Simulation summary

rev-vdW-DF2 gives Ni(cyclo[CCHCHCHCH])(NO) adsorbed on Ni-terminated δ-Ni2Si(100) (axes b < a < c) a r(Ni–N) within the adsorbate of 1.78 Å and a r(N–O) within the adsorbate of 1.20 Å.